Computed values

crystal; system; theory; remark; result
the reaction CH3CHNC(CH3)NC(CH2)CH3* → CH3C(CH2)NC(CH3)NCCH3* + H* on Ni-terminated δ-Ni2Si(100) (axes b < a < c); -; r²SCAN+rVV10//rev-vdW-DF2; not checked against measurements; ΔE of reaction with adsorbates at infinite separation 0.49 eV
bare Ru(0001); "reaction [C4H7O2]* + HfCl4 → Cl* + [C4H7O2]HfCl3* at a full inhibitor layer of butanoic acid (bound by nPrCOOH → C4H7O2* + ½ H2; 6.3 per nm²), less one molecule per cell,, 1.57 nm² cell"; r²SCAN+rVV10; not checked against measurements; adsorbed-product state energy with respect to the isolated reactants 0.02 eV
conversion of adsorbed CCHCH₂CHCCH₂CH₂CHO and adsorbed oxygen into adsorbed CCHCH₂CHCCH₂CH₂CO and adsorbed OH on Ir(111); -; RPBE//rev-vdW-DF2; not checked against measurements; ΔE of reaction with adsorbates at infinite separation -0.68 eV
reaction Rh(Me-amd)* → Rh(CH3NC(CH3)NCH2)* + H* on Al/Rh-terminated RhAl(110); Me-amd: N,N'-dimethylacetamidinate; r²SCAN+rVV10//rev-vdW-DF2; this method puts whole depositions too far uphill; ΔE of reaction with adsorbates at infinite separation -0.27 eV
the reaction Hf(N(CH3)2)2(NH3)* → Hf(N(CH3)2)2(NH2)* + H* on Hf/N-terminated HfN(100); -; RPBE//rev-vdW-DF2; "this method puts whole depositions too far uphill; the program warned about an electronic state"; ΔE of reaction with adsorbates at infinite separation -0.69 eV
the reaction SiF2CH3* → CH3* + SiF2* on Si-terminated MnP-type RhSi(011) (axes b < a < c); -; RPBE//rev-vdW-DF2; not checked against measurements; ΔE of reaction with adsorbates at infinite separation -0.52 eV
MoOCl(a) → MoO(a) + Cl(a) on the Mo(321) facet; -; rev-vdW-DF2; this method puts whole depositions too far uphill; ΔE of reaction with adsorbates at infinite separation -0.42 eV
the reaction CNH* → NH* + C* on Sc/Si-terminated ScSi(010) (axes c < a < b); -; RPBE//rev-vdW-DF2; "not checked against measurements; the program warned about an electronic state"; ΔE of reaction with adsorbates at infinite separation 0.57 eV
CCHCCHC* → CCHC* + CHC* on Ni(111); -; RPBE//rev-vdW-DF2; not checked against measurements; ΔE of reaction with adsorbates at infinite separation 0.51 eV
amorphous Si₄₀C₄₄H₆₀ (SiC:H, [H] = 42 at.%); reaction Si-C + H2 → Si-H + H-C of one molecule with one Si-C bond, site-averaged over 3 representative bonds; r²SCAN on r²SCAN+rVV10 geometries; "the same calculation in r2SCAN+rVV10 missed its lab check on reaction energies; the glass is a bond-switching model"; reaction energy ΔE referenced to the isolated molecule and the bare glass, negative if favorable 0.70 eV
P-doped silica glass (PSG, atomic P/Si = 1/8, Si₃₂P₄O₇₄ supercell); reaction P-O + HF → P-F + H-O of one molecule with one P-O bond, lowest value found among bonds of this type; PBE0-D3(BJ) on r²SCAN+rVV10 geometries; "the same calculation in r2SCAN+rVV10 missed its lab check on reaction energies; the glass is a bond-switching model"; reaction energy ΔE referenced to the isolated molecule and the bare glass, negative if favorable -0.57 eV
α-Al₂O₃(0001), hydroxylated, 15.3 bridging OH groups/nm²; "reaction O-H* + (O)2Hf(NEtMe)2* → (O)3Hf(NEtMe)* + HNEtMe (later ligand exchange; following O-H* + Hf(NEtMe)4 → O-Hf(NEtMe)3* + HNEtMe and then O-H* + O-Hf(NEtMe)3* → (O)2Hf(NEtMe)2* + HNEtMe; the grafted Hf is bonded to two O and one OH of the surface), A = 1.37 nm² per surface cell"; HSE06-D3(BJ)//r²SCAN+rVV10; not checked against measurements; "energy of reaction to the separated products 0.09 eV; ΔE_rxn (adsorbed products, before desorption) -0.89 eV; energy cost of desorbing the gaseous product from the surface 0.97 eV"
amorphous MgSiO3; reaction Si-O + NH3 → Si-NH2 + H-O of one molecule with one Si-O bond, at one 1.56 Å bond picked for a low transition state and for a low product, with the attacked Si bonded to 4 O, and the leaving O to 1 Si and 1 Mg at an angle of 135° to the bond; r²SCAN on r²SCAN+rVV10 geometries; "the same calculation in r2SCAN+rVV10 missed its lab check on reaction energies; a learned potential made the glass; other bonds change too; the search is unsure in glasses with a metal; the attacked bond doesn't fully break"; reaction energy ΔE referenced to the isolated molecule and the bare glass, negative if favorable 0.12 eV
the reaction CH3C(CH2)N* → CH3C(CH)N* + H* on Si-terminated hexagonal MoSi2(10-11); -; r²SCAN+rVV10//rev-vdW-DF2; not checked against measurements; ΔE of reaction with adsorbates at infinite separation -0.39 eV
reaction H2* → 2 H* on Ru/Si-terminated CsCl-type RuSi(110); -; rev-vdW-DF2; not checked against measurements; ΔE of reaction with adsorbates at infinite separation -0.10 eV
NH₂/NH₃-terminated AlN(0001), with NH₂ on 3/4 and NH₃ on 1/4 of the topmost Al atoms; reaction N-H* + butanal → N-(butanal·H)*, A = 1.00 nm² per cell; rev-vdW-DF2//r²SCAN+rVV10; "not checked against measurements; the polar slab has an unscreened field"; adsorbed-product state energy with respect to the isolated reactants 0.11 eV
the reaction CH3I* → CH3* + I* on W(110); -; rev-vdW-DF2; not checked against measurements; ΔE of reaction with adsorbates at infinite separation -2.19 eV
Si0.5Ge0.5(100)-(2×1), with one H on each dimer atom; reaction Ge-H* + PH3 → Ge-PH2* + H2, 1.22 nm² cell; HSE06-D3(BJ)//r²SCAN+rVV10; "not checked against measurements; one random arrangement of the alloy"; "adsorbed-product state energy with respect to the isolated reactants -0.44 eV; ΔE_rxn (separated reactants → separated products) -0.39 eV; reaction energy for desorption of the gaseous product 0.06 eV"
reaction Ti(CH3NCH2)(N(CH3)2)* → Ti(N(CH3)2)* + CH3NCH2* on Al-terminated Al3Ti(110); -; RPBE//rev-vdW-DF2; "this method puts whole depositions too far uphill; the program warned about an electronic state"; ΔE of reaction with adsorbates at infinite separation 1.38 eV
Si(111) with one H on each top Si atom; "etch step (*Si)SiF3 + F2(g) → *SiF + SiF4(g) (F2 breaking the last Si-Si back bond; once the site has reacted with 2 HF), surface area of 1.15 nm² per cell"; RPBE//r²SCAN+rVV10; not checked against measurements; ΔE_rxn (separated reactants → separated products) -7.90 eV
RuH₂(PF₃)₂* dissociation to RuH₂(PF₃)* and PF₃* on Al-precovered, Al-terminated RuAl(100) (7.4 added atoms/nm²); in-plane cell area 1.07 nm²; optB88-vdW//rev-vdW-DF2; this method puts whole depositions too far uphill; ΔE of reaction with adsorbates at infinite separation 0.20 eV
amorphous SiO₂ film surface with an areal OH density of 4.1/nm²; "reaction O-[C3H9Si]* + Ru(acac)3 → O-Ru(acac)2* + [C3H9Si]acac (Ru(acac)3 = tris(acetylacetonato)ruthenium) at a full inhibitor layer of (dimethylamino)trimethylsilane (bound by SiMe3(NMe2) + H* → SiC3H9* + C2H7N; 2.8 per nm²), less one molecule per cell,, A = 1.45 nm² per cell"; r²SCAN+rVV10; "not checked against measurements; one patch of a glass that a learned potential made; the slab has a lower form"; "adsorbed-product state energy with respect to the isolated reactants 0.72 eV; ΔE_rxn (separated reactants → separated products) 1.85 eV"
the reaction cyclo[CCHCHCHCH]* + O* → cyclo[CCCHCHCH]* + OH* on Rh(211); -; optB88-vdW//rev-vdW-DF2; not checked against measurements; ΔE of reaction with adsorbates at infinite separation 0.14 eV
TaNF₂* dissociation into TaF₂* and N* on the N-terminated ε-TaN(101̄1) surface; -; optB88-vdW//rev-vdW-DF2; this method puts whole depositions too far uphill; ΔE of reaction with adsorbates at infinite separation 0.95 eV